Simulation summary

compound	symmetry	theory	formation energy [eV/atom]
Nb2Fe3Ru	R-3m	DFT-r2SCAN	-0.1
C10H8N14Zn	P-1	r²SCAN+rVV10	0.2
CuCr4S8	F-43m	DFT-r2SCAN	-0.8
Tm3Al2	P42/mnm	DFT-r2SCAN	-0.4
LiPaCS	R-3m	DFT-r2SCAN	-1.2
Sr5Pt2Ga5	C2/m	DFT-r2SCAN	-0.6
Hg2O2HBr	Cmmm	DFT-r2SCAN	-0.6
Y2ScCuAl3Ge2	Amm2	DFT-r2SCAN	-0.7
NaBiMoO4(SO4)	I-4	DFT-r2SCAN	-1.8
Mg2Zr	Cmcm	DFT-r2SCAN	0.1
TlBa2PuF8	I-4m2	r²SCAN+U	-3.8
TaVMn2Ir2Al2	P-4m2	DFT-r2SCAN	-0.6
ZrSn3F10	Cmcm	DFT-r2SCAN	-2.9
C13H19F2NO5	P-1	r²SCAN+rVV10	-0.5
Pd2AlBi	P4/mmm	DFT-r2SCAN	-0.5
La2Pt4Ga3Al	P-4m2	DFT-r2SCAN	-1.1